{"compound": "CoCu2Al", "space_group": "Immm", "method": "PBEsol", "electronic density of states near the Fermi level (within about 0.2 eV) [states/eV per atom]": 0.676, "mean Fermi velocity ⟨vF⟩ [10⁵ m/s]": 3.412}
{"compound": "CoCuAl₄", "space_group": "No. 123", "method": "PW91", "electronic density of states near the Fermi level (within about 0.2 eV) [states/eV per atom]": 0.488}
{"compound": "Cd4SeSTe2", "space_group": "P4/mmm", "method": "r2SCAN+rVV10", "remark": "doubtful", "electronic density of states near the Fermi level (within about 0.2 eV) [states/eV per atom]": 0.170}
{"compound": "Fe₂CoPd₅", "space_group": "No. 123", "system": "+0.75% biaxial strain in the (100) plane", "method": "PBEsol", "electronic density of states near the Fermi level (within about 0.2 eV) [states/eV per atom]": 0.712, "spin polarisation of the electronic states near the Fermi level [%]": -55.57, "maximum spin magnetic moment on a single atom [μ_B]": 3.118, "E_strained − E_unstrained [meV/atom]": 1.635, "mean biaxial stress (tension positive) [GPa]": 2.669}